Task: estimate the LC-ωPBE result for a Si dangling bond (backed by two Ge and one O) near the interface of HfO2/SiO2 on Si0.75Ge0.25(001) strained to Si (0.4 Å into the Si0.75Ge0.25 from interface 4, the lower (001) face of Si0.75Ge0.25 against SiO2, total charge 0, reaction: Si• + HF → Si-F + H) (remark: one path at one site in one model; the released atom ends up bonded, not free; an end point may not be fully relaxed; more than one step, with one saddle converged; not checked against measurements).
Answer: ΔE_TS vs. DB⁰ + HF(g) 0.89 eV

Task: estimate the HSE06 result for a Si dangling bond (backed by three O) near the interface of nitrided SiO2 on Si0.75Ge0.25(110) strained to Si (6.1 Å into the amorphous SiO2 from interface 1, total charge 0, reaction: Si• + HF → Si-F + H) (remark: one path at one site in one model; the released atom ends up bonded, not free; not checked against measurements).
Answer: ΔE_TS vs. DB⁰ + HF(g) 0.79 eV and formation energy of the final state from the neutral dangling bond and gas-phase HF -1.83 eV

Task: estimate the RPBE result for Si DB with N_2O backbonding near the Si2N2O/Si(001) interface (3.4 Å into the amorphous Si2N2O from interface 2, total charge 0, reaction: Si• + HF → Si-F + H) (remark: one path at one site in one model; the released atom ends up bonded, not free; an end point may not be fully relaxed; more than one step, with one saddle converged; not checked against measurements).
Answer: ΔE_TS vs. DB⁰ + HF(g) 1.62 eV

Q: What does LC-ωPBE give for three-coordinated Si defect (2 × Si, 1 × O neighbors) near the interface of Si(001) with Al2O3 (0.6 Å into the Si from interface 2, the lower (001) face of Si against Al2O3, total charge 0, reaction: Si• + HF → Si-F + H) (remark: one path at one site in one model; the released atom ends up bonded, not free; an end point may not be fully relaxed; more than one step, with one saddle converged; not checked against measurements)?
A: The ΔE_TS vs. DB⁰ + HF(g) is 1.28 eV.